{"compound": "polar orthorhombic (Pca21) HfO₂ with Ba on 3.12% of the cation sites and Mo on 3.12% of the cation sites", "system": "σ = 0, Hf₃₀BaMoO₆₄ SQS (one configuration), monodomain, direction 1 = longest axis, direction 3 = +P defined from the fluorite structure", "method": "r2SCAN+rVV10", "clamped-ion elastic modulus C33 [GPa]": 442}